According to BLYP, AgMgBa in P-6m2 has an atomic volume of 34.6 Å³/atom.
At the DD-r2SCANH level, K6OPo2 in P-3m1 shows a calculated direct band gap of 2.933 eV.